compound	space group	system	method	remark	result
Ta(CH3O)3 adsorbed on (10-11)-oriented ε-TaN terminated by nitrogen atoms	-	-	RPBE//rev-vdW-DF2	the same calculation in rev-vdW-DF2 missed its lab check	formation energy ΔE_f with respect to solid tantalum and gaseous CH4, H2O and H2 0.33 eV
HF-adsorbed a-HfO2 (5.0 HF/nm², initially bare surface)	-	reaction HF(g) → HF(surface, split or whole), 1.20 nm² surface cell	r2SCAN+rVV10	not checked against measurements; a rebuilt layer, which a real surface needn't reach; one patch of a glass that a learned potential made	mean energy of reaction for building up this coverage from zero -1.93 eV; mean reaction energy between 2.5 nm⁻² and this coverage -1.64 eV
CuNi2Sn	#225	at the r2SCAN equilibrium geometry	LAK + Boltzmann transport with a constant mean free path	the same calculation in r2SCAN missed its lab check; the lattice has imaginary phonons at 295 K in one or more functionals	ordinary Hall coefficient R_0 in the weak-field limit at 295 K (negative for electron-like carriers) 0.101 ×10⁻¹⁰ m³/C
amorphous In-Ga-Zn-O (In:Ga:Zn = 1:4:1)	-	Ga atom (with a share of the trapped electrons; neighbours O at 1.90, 1.90 and 1.91 Å; nearest metal Ga at 2.46 Å; 1.57 Å from the defect) at an O vacancy (charge 0; the missing O was bonded to 1 In and 2 Ga; nearest metals Ga at 1.3 Å, Ga at 1.6 Å, In at 2.2 Å, In at 3.4 Å and Ga at 3.4 Å)	DFT (r2SCAN)	a learned potential made the glass	change in atomic-sphere s occupancy Δn_s (same atom, with the defect minus without) 0.09
otherwise H-covered GaN(0001), with one Si atom in the nearest like top site that isn't bonded to the site	-	reaction CH3* + H* → CH4(g) (recombinative desorption) at two neighbouring top atoms (Ga-CH3 and Ga-H), H on three top atoms in four, 1.05 nm² cell	rev-vdW-DF2//r2SCAN+rVV10	not checked against measurements; its electronic state is in doubt	reaction energy including product desorption 1.77 eV
rock-salt polymorph of CaO	-	stress-free, space group Fm-3m, pseudocubic axes a ≤ b ≤ c, single domain at 0 K and fixed strain	r2SCAN+rVV10 with PBEsol's Born charges and ε∞	-	static κ along the a axis 14.2; ε_b(0) 14.2; static permittivity ε_c 14.2
a stack of MoS2, WS2 and WS2 (bottom to top) in AbA BaB AcA stacking	-	sites lettered from the bottom, anions in capitals, strained to a common lattice	DFT (LDA)	not checked against measurements	van der Waals gap between the facing atomic planes of layers 1 and 2 from the bottom 2.932 Å; van der Waals gap between the facing atomic planes of layers 2 and 3 from the bottom 2.944 Å
diamond cubic Si	Fd-3m	As on Si's site next to a vacancy of Si, charge 0, spin 1/2, about Cs symmetry, nucleus: As with 3 Si at 2.40 to 2.41 Å, part of the defect, 3.75 Å from the atom with the most spin	hybrid DFT (HSE06)	the isotropic part lacks core polarization; in a test radical the isotropic part was over 25% off the all-electron value	A_iso(⁷⁵As) 51.9 MHz; ⁷⁵As anisotropic HFCC (A∥ − A_iso)/2 1.42 MHz
interstitial H at the Σ3 (111)[1-10] symmetric tilt grain boundary in CsCl-type NiAl	-	most stable interstitial site, one solute atom per 0.57 nm²	DFT (r2SCAN)	not checked against measurements	segregation energy referenced to an interstitial site in bulk NiAl (negative values favor segregation) -0.66 eV
reaction (MeCp)* + O* → cyclo[C(CH2)CHCHCHCH]* + OH* on Ir(211)	-	-	optB88-vdW//rev-vdW-DF2	the same calculation in rev-vdW-DF2 missed its lab check	E_TS − E_IS, with the reactants adsorbed separately as the initial state 1.48 eV
low-density amorphous InGaZnO4 (4.75 g/cm³)	-	24 In atoms, non-defective cell, melt-quench realization 7	HSE06 on r2SCAN geometries	such values missed their lab check, which had only other elements; a learned potential made the glass	mean abs(C_Q) of In-115 over all sites 244 MHz; average absolute nuclear quadrupole coupling constant (C_Q) of ¹¹⁵In for the 17 sites with 5-fold oxygen coordination 242 MHz; average absolute nuclear quadrupole coupling constant (C_Q) of ¹¹⁵In for the 5 sites with 6-fold oxygen coordination 195 MHz
α-quartz O2Si	#154	Ga atom occupying a Si lattice site, charge 0, spin 1/2, about C1 symmetry, nucleus: O with 1 Si at 1.69 Å and 1 Ga at 2.00 Å, with the most spin	DD-PBE0 on HSE06 geometries	HSE06, which gave the structure, may spread the hole too far	isotropic hyperfine interaction with the oxygen-17 nucleus -64.0 MHz; ¹⁷O anisotropic HFCC A_aniso (A∥ = A_iso + 2A_aniso) -137 MHz; ¹⁷O C_Q -15.0 MHz; net unpaired spin inside the atomic Voronoi polyhedron 0.926 electrons
the gas-phase ion-pair formation e⁻ + AlH3(SMe2) → AlH2(SMe2)⁺ + H⁻ + e⁻	-	-	CCSD(T)//ωB97X-D3(BJ)	not checked against measurements	thermodynamic threshold (T = 0 K) 8.45 eV
gaseous AlBr3(C2H4)⁻	-	doublet, anion of: tribromo(ethylene)aluminium	ωB97X-D3(BJ)	-	zero-point energy E_ZP 1.472 eV
B19 IrMo	-	DFT-r2SCAN optimised structure, b_0 < a_0 < c_0	r2SCAN+SOC + Boltzmann transport with a constant mean free path	the same calculation in r2SCAN missed its lab check	effective carrier density derived from the magnitude of the averaged Hall coefficient at 295 K 4.69 ×10²² cm⁻³; Hall mobility per nanometre of carrier mean free path (T = 295 K) 1.81 cm²/(V s)
wurtzite CoO(0001) with 5.7 bridging OH per nm² (a model of cobalt's native oxide)	-	reaction Ru(EtCp)2 → C14H17Ru* + H* (by C-H scission; Ru(EtCp)2 = bis(ethylcyclopentadienyl)ruthenium) at a full inhibitor layer of butanethiol (bound by BuSH + OH* → C4H9S* + H2O; 5.7 per nm²), less one molecule per cell,, 1.40 nm² cell, gas at 10 Pa	transition-state theory on r2SCAN+rVV10	not checked against measurements; from a constrained structure, not a true saddle; the final products' energy is unknown; with estimated vibrations	common logarithm of the net per-site reaction rate in s⁻¹ at 150 °C, competition from other reactions ignored -31.3; common logarithm of the net per-site reaction rate in s⁻¹ at 250 °C, competition from other reactions ignored -25.5; common logarithm of the net per-site reaction rate in s⁻¹ at 350 °C, competition from other reactions ignored -21.6
Al7BN8	Cm	Mo on Al's site, an ordered alloy, on the 4b site with 4 N neighbours at a mean 1.90 Å, in the growth that favours it most, with chemical potentials relative to the elements of 0 eV for Mo and -2.17 eV for Al	r2SCAN with HSE06 band edges	the host itself is unstable; the chemical potentials are unsure; not checked against measurements	formation energy at the VBM for charge state +2 -2.74 eV; formation energy at the VBM for charge state +1 -0.46 eV; formation energy at the VBM for charge state 0 2.97 eV; formation energy at the VBM for charge state -1 6.91 eV; formation energy at the VBM for charge state -2 11.12 eV; formation energy at the VBM for charge state -3 16.20 eV
RhTi2	#139	at the r2SCAN equilibrium geometry	DFT (r2SCAN)	-	ρ₀λ product along a (constant mean free path approximation) 12.9 ×10⁻¹⁶ Ω m²; product of bulk resistivity and electron mean free path for current along c, with constant mean free path 22.1 ×10⁻¹⁶ Ω m²; constant-mean-free-path ρλ (harmonic mean over the three principal axes) 15.0 ×10⁻¹⁶ Ω m²
Ge(SiH3)2(OH)–SiH3 molecule in water	-	starting species, no attack yet on the dash-marked bond	ωB97M-V/SMD//B3LYP-D4	-	WBI(Ge–Si_leaving) 0.96; IAO-derived charge of the germanium center 0.33 e; IAO charge on the leaving Si 0.42 e; E_HOMO -9.252 eV; E_LUMO (possibly a diffuse state) 0.746 eV
amorphous In-Ga oxide (In:Ga = 3:1)	-	O atom (bonded to 4 In at 2.07 to 2.30 Å), defect-free, quenched sample 1	HSE06 on r2SCAN geometries	such values missed their lab check; a learned potential made the glass	¹⁷O quadrupolar coupling constant C_Q 3.34 MHz
CSi	#186	Si interstitial at the Si-core 30° basal Shockley partial dislocation, 4H polytype, Burgers vector 1/3⟨1-100⟩, line along ⟨11-20⟩, glide plane (0001), core structure: glide set, with its core atoms paired along the line, one defect per 12.3 Å of line	HSE06 on r2SCAN geometries	not checked against measurements	equilibrium charge state q at the dislocation core for E_F = E_VBM + E_g/2 1 e; stable q (bulk site, E_F − E_V = E_g/2) 2 e; (+2/+1) transition level above the bulk valence band maximum for the defect at the dislocation core 1.47 eV; (+1/0) transition level above the bulk valence band maximum for the defect at the dislocation core 1.62 eV; charge transition level ε(+3/+2) in the bulk, relative to the VBM 0.87 eV; charge transition level ε(+2/0) in the bulk, relative to the VBM 2.17 eV
tetragonal (P42/nmc) ZrO2 with Sn on 6.25% of the cation sites and uncompensated vacancies on 3.12% of the O sites	-	stress-free, one quasi-random Zr30Sn2O62 cell	DFT (r2SCAN)	the same calculation in r2SCAN+rVV10 missed its lab check	relative energy with respect to the ferroelectric Pca2_1 phase 9.0 meV per formula unit
layer of O adatoms on the Si-terminated (10-11) surface of hexagonal MoSi2	-	surface cell area 1.07 nm²	rev-vdW-DF2	the surface itself rearranges; may be far too high, as forms that rebuild the surface were set aside	work function Φ at 23.4 nm⁻² 5.59 eV
Ru(cyclo[C(CHCH3)CHCHCHCH]) adsorbed on Al-terminated RuAl(100)	-	-	optB88-vdW//rev-vdW-DF2	the same calculation in rev-vdW-DF2 missed its lab check	E_form (ref. Ru(s), CH4(g), H2(g)) 6.44 eV
Si2Ti	#70	C54 phase, b < a < c, (011)[01-1] shear, all other stress components relaxed	DFT (r2SCAN)	-	true shear stress at a shear strain of 1.4% 2.00 GPa; true shear stress at a shear strain of 3.5% 4.89 GPa; true shear stress at a shear strain of 7% 9.29 GPa; true shear stress at a shear strain of 10.5% 13.6 GPa; true shear stress at a shear strain of 14% 17.4 GPa; true shear stress at a shear strain of 17.5% 20.1 GPa
stack of MoSe2, MoSe2 and WSe2 (bottom to top) in AbA BcB CaC stacking	-	site order bottom to top, uppercase = anion, coherently strained layers	r2SCAN+rVV10	not checked against measurements	VBM at Γ relative to the vacuum level above -5.249 eV; layer-projected weight of the valence band maximum (VBM) on layer 1 from the bottom 9 %; layer-projected weight of the valence band maximum (VBM) on layer 2 from the bottom 50 %; layer-projected weight of the valence band maximum (VBM) on layer 3 from the bottom 40 %; conduction band edge at K with respect to the vacuum level above the slab -4.062 eV; wavefunction weight on layer 1 from the bottom at the conduction band edge E_c 100 %
amorphous In-Ga-Zn oxide (In:Ga:Zn = 1:2:1)	-	Ga atom (bonded to 4 O; 3.58 Å from the defect) at an O vacancy (charge +2; the missing O was bonded to 1 In, 2 Ga and 1 Zn; nearest metals Ga at 2.4 Å, Zn at 2.5 Å, In at 2.5 Å, Ga at 2.8 Å and Ga at 3.6 Å)	HSE06 on r2SCAN geometries	such values missed their lab check; a learned potential made the glass; the sign means little, as η is near 1	⁷¹Ga quadrupolar coupling constant C_Q 19.7 MHz
alpha-GeSe	Pnma	Zn on Ge's site	r2SCAN+rVV10	-	Bader charge of the Zn atom in charge state 0 0.78 e; Bader charge of the Zn atom in charge state -2 0.49 e
gaseous IrCp(C2H4)	-	name: (cyclopentadienyl)(ethylene)iridium	B2GP-PLYP-D3(BJ)//ωB97X-D3(BJ)	not checked against measurements	ionization energy without geometry relaxation 7.13 eV; adiabatic ionization potential 6.86 eV; vertical electron affinity (VEA) 0.66 eV; adiabatic electron affinity EA_ad 0.88 eV; first VDE of the corresponding monoanion 1.09 eV
CH3N(C)CH2CH/CoAl(110) with mixed Al/Co termination	-	-	rev-vdW-DF2	the program warned about an electronic state	q_ads (Bader) -1.27 e; Δφ on adsorption at 0.91 nm² per adsorbate -1.32 eV; wavenumber of the stiffest harmonic adsorbate mode 3045 cm-1
gas-phase reaction BMe2(NEt2) → BMe2(NHEt) + C2H4	-	-	CCSD(T)//PBE0-D3(BJ)	not checked against measurements	H_TS − H_reactants at 298 K, single step 347.1 kJ/mol
Au4In2K	#140	at the r2SCAN equilibrium geometry	r2SCAN+SOC + Boltzmann transport with a constant mean free path	not checked against measurements	transverse orbital magnetoresistance Δρ/ρ at Bλ = 100 T nm (averaged over three axes) 6.8 %; transverse orbital magnetoresistance Δρ/ρ at Bλ = 1000 T nm (averaged over three axes) 110 %; orbital Δρ_∥/ρ_0 averaged over three axes at Bℓ = 100 T·nm 3.6 %; orbital Δρ_∥/ρ_0 averaged over three axes at Bℓ = 1000 T·nm 43 %